First-principles data

## h-BN [P63/mmc], Be on B's site next to C on N's site, at the measured lattice, charge 0, spin 1, about C2v symmetry, nucleus: B with 2 N at 1.42 to 1.44 Å and 1 C at 1.50 Å, 1.5 Å from the atom with the most spin, mean of 2 alike
r²SCAN on HSE06 geometries results
remark: the ground state is unsure; in a test radical the isotropic part was over 25% off the all-electron value
isotropic ¹¹B hyperfine coupling a: -13.7 MHz
axial ¹¹B hyperfine coupling b (A∥ = a + 2b): 3.34 MHz